Calculated properties

| Crystal | Space group | Case | Method | Remark | Result |
|---|---|---|---|---|---|
| Mg₄VO₅ | I4/m | spins parallel | r2SCAN-L | - | net moment 0.3 μB per atom |
| Ca₂WInO₆ | Fm-3m | - | r2SCAN meta-GGA | - | density 6.008 g/cm³; mean distance to the nearest neighbour 2.140 Å; lattice constant a 8.067 Å; mean distance from the Ca site to its 12 nearest neighbours 2.853 Å |
| ordered Ba₁.₅Sr₀.₅VO₄ | Amm2 | - | r2SCAN meta-GGA | - | energy of formation -3.0 eV per atom |
| La₄RhCu₃ | Pmm2 | - | HSEsol | - | computed band gap 0.0 eV |
| Y₂P | P4/nmm | - | DFT (PBEsol) | without LO-TO splitting | top optical phonon 262 cm⁻¹ |
| Ca4Ni4Si3Ge | R3 | +1.5% biaxial strain in the (0001) plane | DFT-LDA | - | density of states within about 0.4 eV of the Fermi level 0.404 states/eV per atom |
| ordered Hg₀.₆Zn₀.₄Se₀.₂Te₀.₁S₀.₇ | Pm | - | r2SCAN meta-GGA | - | density 6.597 g/cm³; mean distance to the nearest neighbour 2.461 Å; lattice constant a 7.101 Å; lattice constant b 4.084 Å; lattice constant c 17.31 Å; β of the conventional cell 97.92 ° |
| SrLiAs | P6₃/mmc | - | r2SCAN+rVV10 | - | computed band gap 1.6 eV |
| Fe₂Te₃ | R-3 | - | DFT (PBEsol) | - | density 8.254 g/cm³; mean distance to the nearest neighbour 2.524 Å; lattice constant a 6.604 Å; lattice constant c 15.81 Å; mean distance from the Te site to its 4 nearest neighbours 2.578 Å |
| C₄H₁₂Br₄CuN₂ | C2/c | - | r2SCAN+D3(BJ) | - | volume 12 Å³ per atom |
| NiO | Fm-3m | +0.8% biaxial strain in the (001) plane | DFT (PBEsol) | not the ground state; doubtful | energy relative to the unstrained cell 0.751 meV/atom; mean in-plane stress, positive in tension 1.974 GPa |
| AlB2 | P6/mmm | +2% uniaxial strain along [11-20] | optB86b-vdW | - | computed band gap 0.0 eV |
| Fe₇Co₃PdNi₃ | P4mm | +1.8% shear strain between [001] and [100] | DFT (PBEsol) | - | density of states within about 0.4 eV of the Fermi level 0.991 states/eV per atom; spin polarisation near the Fermi level -45.08 %; largest spin moment on one atom 2.768 μB; energy relative to the unstrained cell 1.437 meV/atom; shear stress 2.214 GPa |
| Ti₂Mo₈AlNi | P-1 | at 6 GPa | EAM (force field) | - | volume 15 Å³ per atom |
| CuTi₄Al₅ | P4/mmm | - | HSE06 hybrid DFT | - | elastic constant C33 182.0 GPa; elastic constant C44 121.0 GPa; Poisson's ratio (Hill average) 0.221; longitudinal speed of sound in a polycrystal 7.475 km/s; transverse speed of sound in a polycrystal 4.476 km/s; elastic Debye temperature 591.7 K |
| Cs2LiCoI6 | P-3m1 | - | PET-OMat-S (machine-learned potential) | - | volume 41 Å³ per atom |
| Na₄SrTe₂F₂ | P4/mmm | - | r2SCAN+D3(BJ) | - | energy of formation -1.8 eV per atom |
| Fr2P3 | Fmmm | - | DFT (PBEsol) | - | density 4.970 g/cm³; mean distance to the nearest neighbour 2.754 Å; lattice constant a 9.492 Å; lattice constant b 10.03 Å; lattice constant c 15.13 Å; mean distance from the P site to its 2 nearest neighbours 2.155 Å |
| MgHg₂Zn₃Te₆ | Pmm2 | - | HSE06 hybrid DFT | - | lattice constant a 4.476 Å; lattice constant b 4.480 Å; lattice constant c 19.04 Å; density 6.032 g/cm³; mean distance to the nearest neighbour 2.721 Å; shortest distance from Te to its first shell of neighbours 2.679 Å |
| Mg₂Cd₅STe₆ | Cm | - | PBE0-1/3 | - | computed band gap 2.9 eV |
| Nb₄GaC₂ | R-3m | +1% uniaxial strain along [11-20] | DFT (PBEsol) | - | density of states within about 0.2 eV of the Fermi level 0.412 states/eV per atom; energy relative to the unstrained cell 1.274 meV/atom; uniaxial stress, positive in tension 2.868 GPa |
| RbKNaAs | P6₃mc | on the lattice of RbKNaSb | r2SCAN meta-GGA | - | median energy of the optical transitions 2.310 eV |
| MgLi₂PbS₄ | I-42m | - | PBEsol+D3(BJ) | - | lowest optical phonon at the zone centre (negative if imaginary) 79.75 cm⁻¹ |
| La₃Ga | P4/mmm | - | r2SCAN meta-GGA | - | density of states within about 0.2 eV of the Fermi level 1.324 states/eV per atom; mean Fermi velocity 3.200 10⁵ m/s; shear modulus (Hill average) 12.45 GPa; Young's modulus (Hill average) 32.52 GPa; elastic constant C11 50.33 GPa; elastic constant C12 21.16 GPa |
| Ti₃Ru₂In₃ | P-62m | - | r2SCAN meta-GGA | - | computed band gap 0.0 eV |
| Ti2Cr6C4AsP3 | Cm | on the lattice of Ti2V6C4AsP3 | HSE12s | - | net moment 1.0 μB per atom |
| In2Hf3N4 | P-3m1 | - | r2SCAN meta-GGA | doubtful | energy of formation -0.7 eV per atom |
| Ga₄P₃Bi | I-42m | - | DFT-LDA | - | hole mass (harmonic mean over directions) 0.111 m_e |
| rosiaite (PbSb₂O₆) | - | -4.5% biaxial strain in the (0001) plane, other dimensions held | DFT-LDA | - | hole mass (harmonic mean over directions) 0.597 m_e; energy relative to the unstrained cell 70.22 meV/atom; mean in-plane stress, positive in tension -19.25 GPa |
| Li2CaPbCl6 | R3 | +1.5% uniaxial strain along [0001] | r2SCAN meta-GGA | - | volume 24 Å³ per atom |
| Zr2MoSi2 | P4/mbm | - | DFT (PBEsol) | - | volume 17 Å³ per atom |
| C₈H₈O₂Te₂ | P-1 | at 6 GPa | r2SCAN+D3(BJ) | - | longest distance from O to its first shell of neighbours 1.257 Å; change in volume -21.11 % |